PBEsol gives HfMn₄Ru₄Ti₄Zr₃ (P4̄3m) an energy of mixing from ZrTiMnRu and HfTiMnRu in the F-43m structure of 0.156 meV/atom, a shear modulus (Hill average) of 80.47 GPa, a Young's modulus (Hill average) of 212.1 GPa, a highest zone-centre vibration of the computed cell of 294.0 cm⁻¹, a Poisson's ratio (Hill average) of 0.318 and a longitudinal speed of sound in a polycrystal of 5.822 km/s.